[HSE06 on r2SCAN geometries] a-InGaZnO4 (cooling rate 270 K/ps), O atom (neighbours Ga at 1.88 Å (which has 4 O), Ga at 1.92 Å (4 O), In at 2.23 Å (4 O); 2.97 Å from the defect) at an O vacancy holding one H (charge 0; as H on metal; the missing O was bonded to 1 In and 2 Ga; nearest metals Ga at 1.7 Å, Ga at 1.7 Å, Zn at 2.9 Å, In at 3.4 Å and Zn at 3.5 Å) (remark: not checked against measurements; a learned potential made the glass; this form is never the stable one in HSE06): isotropic ¹⁷O hyperfine coupling = -56.9 MHz, principal ¹⁷O hyperfine value (smallest in size) = -46.3 MHz, principal ¹⁷O hyperfine value (middle in size) = -46.4 MHz, principal ¹⁷O hyperfine value (largest in size) = -78.2 MHz